Calculated properties

Compound	Space group	Method	Result
ZnWN2	P63/mmc	r2SCAN	formation energy from the elements -0.41 eV atom⁻¹
TiNiCu	I4mm	r2SCAN	volumetric mass density 7.46 g/cm^3; energy relative to the most stable decomposition products -23 meV atom⁻¹; cohesive energy 4.72 eV atom⁻¹; N(E_F) 0.43 per eV per atom